Simulation summary

(100)-oriented zirconium oxide surface [P4_2/nmc, #137], 3.6 Å film by DFT-PBEsol (remark: doubtful: it includes the strain energy of another functional's geometry) => specific surface energy 0.93 J m-2; vs experimental value: ZrO2 (tetragonal, P42/nmc): mean surface energy = 0.9 J/m² (powder, nanostructure, surface enthalpy, nanocrystalline, area from XRD crystallite size, oxide melt solution calorimetry)
(010)-oriented Ni2Cu3Al5 surface [Cm, #8], 8.0 Å film by PET-OMat-S (machine-learned potential) => specific surface energy 1.53 J m-2
zinc-blende CdTe [F-43m], (110) surface, 7.0 Å film by PET-OMat-S (machine-learned potential) => specific surface energy 0.21 J m-2
(0001)-oriented Cu2Al3 surface [P-3m1, #164], 20.2 Å film by EAM (force field) => specific surface energy 0.99 J m-2
(110)-oriented beta-manganese pyrovanadate surface [C2/m, #12], 5.1 Å film by DFT-r2SCAN (remark: doubtful: it includes the strain energy of another functional's geometry) => specific surface energy 0.64 J m-2
rock-salt NaBr [Fm-3m], (110) surface, 12.6 Å film by DFT (LDA) (remark: doubtful: it includes the strain energy of another functional's geometry) => specific surface energy 0.36 J m-2; vs experimental value: NaBr (Fm-3m): surface energy = 0.178 J/m² ((001) face, extrapolated to 0 K, cleavage or contact angle)
(110)-oriented ZrTaSi4 surface [F222, #22], 6.4 Å film by DFT-PBEsol => specific surface energy 2.54 J m-2
zinc-blende GaSb [F-43m], (110) surface, 6.5 Å film by PET-MAD-S 1.6 (machine-learned potential) => specific surface energy 0.58 J m-2
(001)-oriented pseudobrookite magnesium dititanate surface, 5.0 Å film by DFT-r2SCAN => specific surface energy 1.48 J m-2
(100)-oriented In5P4As surface [Imm2, #44], 6.4 Å film by DFT-PBE => specific surface energy 0.60 J m-2
(11-20)-oriented TiNiSi4 surface [R-3m, #166], 3.6 Å film by PET-OMat-S (machine-learned potential) => specific surface energy 1.42 J m-2
(10-10)-oriented wurtzite zinc(II) sulfide surface [P6_3mc, #186], 13.0 Å film by revPBE+D3 => specific surface energy 0.76 J m-2